Simulation summary

[r2SCAN+rVV10] native oxide of tungsten, modeled as amorphous WO3 with 4.1 OH per nm², H2O adsorbed on a full inhibitor layer of acetic acid (bound by AcOH + OH* → C2H3O2* + H2O; 3.4 per nm²), 1.46 nm² supercell (remark: one patch of a glass that a learned potential made): nearest-neighbor distance from the molecule's O to surface W = 2.27 Å, nearest-neighbor distance from the molecule's H to surface O = 1.79 Å, net molecular charge in the adsorbed state (Bader partitioning) = 0.06 e
[r2SCAN+rVV10] clean W(110) surface, MoOF4 adsorbed on a full inhibitor layer of butanethiol (bound by BuSH → C4H9* + S* + ½ H2; 2.7 per nm²), 1.48 nm² supercell (remark: the inhibitors move aside, over an unknown barrier): nearest-neighbor distance from the molecule's O to surface W = 2.07 Å, nearest-neighbor distance from the molecule's Mo to surface W = 2.50 Å, vertical position of the precursor's Mo atom relative to the topmost non-hydrogen atom of the unperturbed layer, positive above = -2.1 Å, net molecular charge in the adsorbed state (Bader partitioning) = -1.87 e